DFT results

[r²SCAN] oxygen-vacancy–hydrogen complex near the interface of an amorphous Al2O3 film on amorphous InGaZnO4, 2.5 Å from interface 2 on the amorphous InGaZnO4 side (remark: one site in one model; the passivant doesn't stay bonded at the defect; includes a wider rearrangement of the stack; its depth differs with its charge; not checked against measurements): binding energy (positive if bound) relative to interstitial H 4.7 Å into the amorphous InGaZnO4 (Fermi level at the CBM of amorphous InGaZnO4) = 0.30 eV